Calculated properties

monoclinic CaPd4Au8 (C2/m) was studied in TM, where its D(E) averaged from about 0.4 eV below to about 0.4 eV above EF equals 0.402 states/eV per atom.

tetragonal Rh2Pd (I4/mmm) was studied in PBEsol, where its E_form equals 0.06 eV per atom.

A (110)-oriented surface of orthorhombic Rb2RhCo2S4 (Fmmm) (t_film = 7.4 Å) was studied in LDA (remark: doubtful: it includes the strain energy of another functional's geometry), where its surface energy σ equals 1.10 J m⁻².

A N dopant on a C site (NC) (site 1 of 4) in triclinic ordered Si3.5Ge1.5C2 (P1) (1 in every 8 substituted) was studied in HSE06 (remark: doubtful: the cell isn't fully relaxed), where its D(E) averaged from about 0.4 eV below to about 0.4 eV above EF equals 0.126 states/eV per atom.

Within rVV10, a (110)-oriented surface of orthorhombic UAu2Al2 (Cmme) (t_film = 4.3 Å) (remark: not the ground state) is found to have a workfunction of 4.32 eV.

The (11-20) surface of Ba2AuP (R3m) (11.4 Å film) was studied in HISS+SOC, where its E_vac − E_VBM equals 3.10 eV.

Within HISS, a neutral Sb vacancy in Hf6VSb2 (P31m) (27-atom cell) is found to have a D(E) averaged from about 0.4 eV below to about 0.4 eV above EF of 0.577 states/eV per atom.

beta-NaGaO2 was studied in GW (G0W0@PBE), where its calculated minimum direct energy gap equals 4.954 eV.